Computed values

Formula & Symmetry & System & Theory & Remark & Result \\
\hline
B adatom on bare GaN(10$\bar{1}$0) & - & - & r2SCAN+rVV10 & not checked against measurements; one such structure, met by chance & adsorption energy from the free atom, once it has entered or rearranged the surface -7.023 eV \\
P on Si's site with added H near the interface of HfO2/SiO2 on Si0.75Ge0.25(001) strained to Si & - & 7.3 Å into the Si0.75Ge0.25 from interface 1, the upper (001) face of Si0.75Ge0.25 against SiO2 & HSE06 & one site in one model; the passivant doesn't stay bonded at the defect; its depth differs with its charge & net spin moment (charge state 0) 0.00 μB \\
baddeleyite (zirconia) & - & C$_{O}$-Ga$_{Zr}$, charge +2, spin 1/2, on the O site with 3 Zr at a mean 2.09 Å, about C1 symmetry, nucleus: Zr with 7 O at 2.05 to 2.28 Å, 3.11 Å from the atom with the most spin & DD-PBE0 on HSE06 geometries & the isotropic part lacks core polarization & axial ⁹¹Zr hyperfine coupling b (A∥ = a + 2b) -1.62 MHz \\
O interstitial near the amorphous ZrO$_2$/amorphous Al$_2$O$_3$ interface & - & 0.9 Å into amorphous Al$_2$O$_3$ from interface 1, bonded to 2 Al + 1 Zr at charge +2 and to 3 Al at charge -2, E$_F$ at the VBM of amorphous ZrO$_2$, relative to O$_2$ molecules & HISS & one site in one model; the defect moves or rebonds away from this site; not converged with the cell's size; not checked against measurements & formation energy (charge +1) -1.40 eV \\
zinc-blende-type Al$_{0.75}$Sc$_{0.25}$N alloyed with Mg and Si at cation fractions of 4.17% and 4.17%, respectively & - & 0 GPa, Al$_{32}$Sc$_{12}$Si$_2$Mg$_2$N$_{48}$ quasirandom supercell, single configuration & r2SCAN+rVV10 & not checked against measurements & energy relative to the wurtzite phase 111.9 meV per formula unit \\
Ir(hfac)(CO)2 adsorbed on Ir(211) precovered with 1.1 hfac per nm² & - & 1.82 nm² cell, hfac: hexafluoroacetylacetonate & r2SCAN+rVV10//rev-vdW-DF2 & the same calculation in rev-vdW-DF2 missed its lab check on clean surfaces & adsorption energy (negative if bound) -4.74 eV \\
H-terminated (111) face of diamond, one H on every top C atom & - & ordered monolayer of the alkyne C6H10 (C-H* + R-C≡CH → C-CH=CHR*, R = butyl), molecular coverage 5.21 nm⁻², 2 per periodic cell & rev-vdW-DF2 & not checked against measurements & reaction energy per molecule (from the uncoated surface and the gas, negative if favourable) -1.52 eV; reaction energy per area (from the uncoated surface and the gas, negative if favourable) -7.9 eV/nm² \\
amorphous In-Ga-Zn oxide (In:Ga:Zn = 1:4:1) & - & In atom (bonded to 5 O; 3.96 Å from the defect) at interstitial H (charge +1; as a hydroxyl; nearest metals Ga at 2.4 Å, In at 2.8 Å, Ga at 2.8 Å, Ga at 3.0 Å and In at 3.1 Å) & HSE06 on r2SCAN geometries & such values missed their lab check, which had only other elements; a learned potential made the glass & quadrupole coupling C_Q of ¹¹⁵In 417 MHz \\
amorphous Hf2Si2O5N2 & - & reaction Si-O + HCl → Si-Cl + H-O of one molecule with one Si-O bond, lowest found in a search over such bonds & r2SCAN on r2SCAN+rVV10 geometries & the same calculation in r2SCAN+rVV10 missed its lab check on reaction energies; a learned potential made the glass; the search is unsure in glasses with a metal; the attacked bond doesn't fully break & reaction energy (from the free gas and the empty glass, negative if favourable) 0.19 eV \\
reaction Al(CH3CH(CH2)CH3)3(g) + 1/2 [CoCl2]2(g) → Co(s) + Al(CH3CH(CH2)CH3)Cl2(g) + 2 CH3C(CH2)CH3(g) + H2(g) & - & - & ωB97M(2) with measured sublimation enthalpies & the same calculation in ωB97M-V missed its lab check & reaction enthalpy at 298 K -1.06 eV \\
near-interfacial O_i defect in the SiO$_2$-on-4H-SiC(11$\bar{2}$0) structure & - & 3.5 Å past interface 1 into the amorphous SiO$_2$, for q = +1 bound to 1 O + 1 Si, for q = -2 bound to 2 Si & HSE06 & one site in one model; the defect moves or rebonds away from this site; not converged with the cell's size; its depth differs with its charge; this method missed its lab check & effective correlation energy U (charge -1) -1.17 eV \\
N_O substitutional defect near the Al$_2$O$_3$/GaN(0001) interface & - & amorphous Al$_2$O$_3$ on GaN(000$\bar{1}$) (N face), interface no. 2, 1.8 Å from the interface into the Al$_2$O$_3$, site with 3 Al nearest neighbours & HISS & one site in one model; a metastable level in HSE06; includes a wider rearrangement of the stack; the same calculation in HSE06 missed its lab check & transition level above valence band of GaN (+2/+1) 0.97 eV \\
alpha-alumina & R$\bar{3}$c & Si$_{Al}$-O$_{i}$, q = -1, point group C1 & RPBE at r2SCAN's lattice & - & mean distance from Si to 3 O neighbours (for the defect's Si, 80-site cell, one k-point) 1.727 Å; mean distance from O to 3 Al neighbours (for the defect's O, 80-site cell, one k-point) 1.904 Å \\
OSiMe3- and OH-terminated amorphous SiO$_2$ (2.1 and 2.1 per nm², respectively) & - & C atom (in C6H10; bonded to 3 H and C; one of 2 alike) of reacted 3-hexyne (turned into C7H13 (with CH3 from the slab, on Si)), at a coverage of 0.69/nm² & r2SCAN ΔSCF on r2SCAN+rVV10 geometries & not checked against measurements; one small patch, and a learned potential made the glass; the surface is metastable, as it has a lower form; other products may be lower & core-level C 1s binding-energy shift (relative to C bonded to 3 H and C in gaseous hexyne) -1.06 eV; initial-state part of the C 1s shift (relative to C bonded to 3 H and C in gaseous hexyne) -0.24 eV; final-state (screening) part of the C 1s shift (relative to C bonded to 3 H and C in gaseous hexyne) -0.82 eV \\
reaction Sc(Me-amd)Cp2(g) + 3/2 SiH3N(CH3)2(g) → ScSi(s) + 27/4 C2H4(g) + 7/2 HCN(g) + 1/2 SiH4(g) & - & Me-amd: N,N'-dimethylacetamidinate & RPBE//rev-vdW-DF2 & this method missed its lab check, putting depositions too far uphill & electronic reaction energy 7.68 eV; reaction free energy with each gas at 1 bar (200 °C) 0.94 eV; reaction free energy with each gas at 1 bar (300 °C) -0.34 eV; reaction free energy with each gas at 1 bar (400 °C) -1.61 eV \\
second intermediate in the aqueous cleavage of the Si-Si bond of SiH3-SiH3 (a cluster model of silicon) by NH2O⁻ & - & 3 further explicit waters, etchant at 1 mol/L, associative path; at this point: with the bond broken and a new group on the center & B3LYP-D4/C-PCM & - & Si-Si distance (bond to the leaving group) 4.696 Å \\
gaseous MoO2H(iPr-amd)⁻ & - & doublet, anion of: (N,N'-diisopropylacetamidinato)hydridodioxomolybdenum & ωB97X-D3(BJ) & - & Hirshfeld charge on the Mo atom 0.63 e; Hirshfeld charge on each O atom -0.49 e; Hirshfeld charge on the lone H on the central Mo -0.17 e; Hirshfeld charge on the N,N'-diisopropylacetamidinato ligand -0.49 e; Hirshfeld spin population on the Mo atom 0.81; Hirshfeld spin population on each O atom 0.03 \\
wurtzite ZnO with Li on 16.7% of the cation sites and Ga on 16.7% of the cation sites & - & stress-free, one quasi-random Zn32Li8Ga8O48 cell & r2SCAN+rVV10 & - & mean Born effective charge of Zn (perpendicular to c) 2.04 e; mean Born effective charge of Zn (along c) 2.09 e; mean Born effective charge of Li (perpendicular to c) 1.02 e; mean Born effective charge of Li (along c) 1.05 e; mean Born effective charge of Ga (perpendicular to c) 2.76 e; mean Born effective charge of Ga (along c) 2.85 e \\
β-gallium oxide & C2/m & C$_{i}$ defect, q = +4 & r2SCAN & - & distance from C to O (the nearest O) 1.25 Å; stretching force constant between C and O (the nearest O) 46.2 eV/Å²; distance from C to O (the 2nd to 3rd nearest O) 1.32 Å; stretching force constant between C and O (the 2nd to 3rd nearest O) 26.7 eV/Å² \\
a-InGaZnO$_4$ with 6.9 surface OH sites per nm² & - & band of the Si-O stretch of O bonded to Ga and Si (one mode per cell) at the reacting site after the step O-SiH2(NEt2)* + H2O → O-SiH2(OH)* + HNEt2 (earlier: SiH2(NEt2)2 binds at O-H and loses NEt2 as HNEt2), cell area 1.2 nm² & r2SCAN+rVV10 & one small patch, and a learned potential made the glass; the product may have lower forms & mean length of the stretching bonds 1.618 Å; Cartesian force constant between the bond's two atoms (along the bond) 28.2 eV/Å²; share of the named motion in the band 70 % \\
purple plague & Fm$\bar{3}$m & free-standing [100] nanowire (d = 0.48 nm), 6 atoms per unit cell, composition Al$_4$Au$_2$, T = 300 K, transport along the wire axis & PBEsol on rescaled r2SCAN geometries & not checked against measurements & ballistic conductance 2.64 G₀; ballistic conductance per cross-sectional area 1.14 ×10¹⁵ S/m²; ratio to the bulk's ballistic conductance per area 1.53; ratio to the bulk's conductivity (at the same constant relaxation time) 1.01 \\
gaseous AlCl2(OtBu) & - & name: (tert-butoxo)dichloroaluminium & binary-encounter-Bethe (BEB) theory on G0W0 levels//ωB97X-D3(BJ) & not checked against measurements & electron energy at the peak of the ionization cross section 73 eV \\
perovskite BaTiO$_3$/BaSnO$_3$ (001) superlattice & - & 3 and 1 cation planes in turn, stress-free, space group Amm2, pseudocubic axes a ≤ b & LDA & not checked against measurements; the cell is polar, so this may be a frozen ferroelectric's response; its symmetry isn't settled & ionic polarization from formal charges 16.9 μC/cm² \\
hafnium disilicide & Cmcm & freestanding (010) thin film (t = 3.16 nm), 21 atomic planes, Si termination top and bottom, bulk-truncated d$_{12}$(Si–Hf) = 2.10 Å, 300 K, I ∥ [100] & r2SCAN & not checked against measurements & ballistic conductance per width (Fermi level shifted by -0.2 eV) 15.6 G₀/nm; ballistic conductance per width (Fermi level shifted by -0.1 eV) 15.2 G₀/nm; ballistic conductance per width (Fermi level shifted by +0.1 eV) 14.6 G₀/nm; ballistic conductance per width (Fermi level shifted by +0.2 eV) 16.7 G₀/nm \\
amorphous In-Zn oxide (In:Zn = 1:5) & - & O atom (bonded to 2 In and 2 Zn; 3.69 Å from the defect) at an O vacancy (charge 0; the missing O was bonded to 4 Zn; nearest metals Zn at 1.7 Å, Zn at 1.7 Å, Zn at 1.8 Å, Zn at 2.4 Å and Zn at 3.2 Å) & r2SCAN & not checked against measurements; a learned potential made the glass; with the core hole its sign may differ & initial-state O 1s binding-energy shift (relative to its element's mean in the defect-free film) 0.50 eV; initial-state O 1s binding-energy shift (relative to the same atom without the defect) -0.15 eV \\
reaction Ni(CH2CHCH2)(Cp)* → Ni(Cp)* + CH2CHCH2* on Al/Ni-terminated NiAl(110) precovered with 12.8 Al per nm² & - & surface cell area 0.94 nm² & optB88-vdW//rev-vdW-DF2 & the same calculation in rev-vdW-DF2 missed its lab check on clean surfaces' barriers; the surface itself rearranges; the barrier may be far too high, as the path may not begin at the reactant's lowest pose & activation barrier from the adsorbed reactant 1.52 eV \\
gaseous TeHMe & - & name: hydrido(methyl)tellurium & binary-encounter-Bethe (BEB) theory on G0W0 levels//ωB97X-D3(BJ) & not checked against measurements & total electron-impact ionization cross section at 10 eV 0.645 Å²; total electron-impact ionization cross section at 12 eV 1.44 Å²; total electron-impact ionization cross section at 15 eV 2.86 Å²; total electron-impact ionization cross section at 20 eV 5.14 Å²; total electron-impact ionization cross section at 30 eV 7.88 Å²; total electron-impact ionization cross section at 50 eV 9.43 Å² \\
Ge-Si bond oxidation in an aqueous medium with H$_2$O$_2$ as the oxidizing agent (SiGe represented by a GeH$_2$(SiH$_3$)-SiH$_3$ cluster) & - & 6 extra explicit H2O, [etchant] = 1 M, multistep oxidation pathway & PBE0-D3(BJ)/SMD//B3LYP-D4 & this method missed its lab check & Gibbs energy of the product complex relative to the separated reactants (25 °C) -373.6 kJ/mol \\
Te-substituted BAs (F-43m, As-site dopant fraction 6.25%, dopant concentration 2.3×10²¹ cm⁻³) & - & non-SOC calculation, ordered array of neutral impurities, host at its undoped r2SCAN lattice constants & LAK on r2SCAN geometries & the same calculation in HSE06 missed its lab check & calculated change in the band gap on doping (between the host-like band edges) -0.080 eV \\
interfacial P in the Mo(110)/N-TaN(0001) coincidence interface (N-terminated TaN, WC structure type) & - & one solute per 1.05 nm² of interface, lattice-matched at 15:14 surface cells with a 0.4° twist, mismatch strain of 1.4% and -0.7% taken up by TaN & PBEsol & not checked against measurements; an idealized interface, with no sites tried inside the TaN & segregation energy from a substitutional site in bulk Mo (negative if bound) (most stable site) -0.53 eV \\
metathesis reaction RhF$_6$ + SiCl$_4$ → RhClF$_5$ + SiCl$_3$F in the gas phase & - & - & r2SCAN-D4//ωB97X-D3(BJ) & not checked against measurements & transition-state enthalpy at 298 K (relative to the separated reactants, quartet path, step 2 of 2) 17.8 kJ/mol \\
CH$_2$C(O)CHCC* → CHC(O)CHCC* + H* on Rh(100) & - & - & optB88-vdW//rev-vdW-DF2 & the same calculation in rev-vdW-DF2 missed its lab check & activation barrier from the adsorbed reactant 0.99 eV \\